ordered ScTe0.5Se0.5 (R3m) | PET-OMAD-S (machine-learned potential) | bulk modulus 77 GPa
Rb2Po3 (Cc), neutral Rb vacancy (site 2 of 2), 30-atom cell | PBEsol | mean outward shift of the defect site's first shell of neighbours 0.011 Å | largest shift of a host atom 0.448 Å
WMoSi4C6 (P3m1), neutral carbon monovacancy (V(C)) (site 5 of 6), 48-atom host supercell | r²SCAN+SOC | density of states within about 0.4 eV of the Fermi level 0.310 states/eV per atom
Zr2NbVO8F2 (Cm) | r²SCAN (remark: doubtful: the cell and its end members may not have kept one structure) | energy of mixing from ZrVO4F and ZrNbO4F in the C2/m structure 14.80 meV/atom
alpha-La2WO6 | PBEsol | formation energy -3.08 eV/atom [measured: La2WO6 (phase not stated): formation enthalpy = -2807 kJ/mol, or -3.233 eV/atom]
NaSr3Sb2H(100) slab (Immm), slab thickness = 11.8 Å | HISS | theoretical band gap 0.00 eV
rock-salt NbC (Fm-3m), Pt substituting for Nb, 1 in 27 | SevenNet-0 (machine-learned potential) | substitution energy 3.97 eV
Ca3PdIn3Sn2 (P-62m) | BEEF-vdW | density of states within about 0.2 eV of the Fermi level 0.305 states/eV per atom